PBEsol run on monoclinic ordered Hf₀.₂₅Ti₀.₇₅O₂ [No. 6], point defect Vac_O (q = 0) (site 5 of 8), 24-atom cell, from the pure elements (remark: doubtful) finished: formation energy = 5.96 eV
r2SCAN run on β-SiC, point defect Liᵢ (q = 0), 54-atom cell, Si-rich (remark: doubtful: it includes the strain energy of another functional's geometry) finished: formation energy = 2.11 eV
revTPSS run on tetragonal Pb₂TiSnO₆ [No. 107], point defect Snᵢ (q = 0), 30-atom cell, from the pure elements (remark: doubtful: it includes the strain energy of another functional's geometry) finished: formation energy = 7.06 eV
PET-OMat-S (machine-learned potential) run on tetragonal TiNbC₂ [No. 123], point defect Ti_Nb (q = 0), 32-atom cell, from the pure elements finished: formation energy = -0.73 eV
PBEsol run on monoclinic YLuTa₂O₈ [No. 5], point defect Taᵢ (q = 0), 24-atom cell, from the pure elements finished: formation energy = 4.55 eV
PET-OMat-S (machine-learned potential) run on monoclinic ordered Si₁.₅Ge₁.₅N₄ [No. 6], point defect Vac_Si (q = 0) (site 3 of 3), 28-atom cell, from the pure elements finished: formation energy = 11.14 eV
r2SCAN run on trigonal IrAl [No. 156], point defect Vac_Ir (q = 0) (site 2 of 4), under -3% of biaxial strain in the (0001) plane, 32-atom cell, Al-rich (remark: doubtful: it includes the strain energy of another functional's geometry) finished: formation energy = 0.46 eV
r2SCAN run on SnGe4Si7 [P1], neutral Si vacancy (site 6 of 7), 24-atom cell, from the pure elements finished: formation energy = 1.98 eV
r2SCAN run on YIn2GaN4 [Cm], neutral Ga vacancy, 32-atom cell, from the pure elements (remark: doubtful) finished: formation energy = 6.69 eV
SevenNet-l3i5 (machine-learned potential) run on monoclinic Ga₂TiO₅ [No. 15], point defect Vac_O (q = 0) (site 3 of 3), 32-atom cell, from the pure elements finished: formation energy = 5.12 eV
r2SCAN+D3(BJ) run on Mo3SnS8 [P-6m2], neutral S vacancy (site 1 of 4), 36-atom cell, from the pure elements finished: formation energy = 3.60 eV
PBE run on rhombohedral TiNbRu₄Al₂ [No. 166], point defect Ru_Nb (q = 0), 32-atom cell, from the pure elements finished: formation energy = 2.15 eV